[RPBE//rev-vdW-DF2] Mo(CH2CHCHCH2)3 on O-precovered Mo(110) (9.1 O/nm²), supercell area of 1.75 nm² (remark: the same calculation in rev-vdW-DF2 missed its lab check on clean surfaces; an adsorbed state may be short-lived): coverage-induced change in adsorption energy from the clean surface (positive if weaker) = 4.47 eV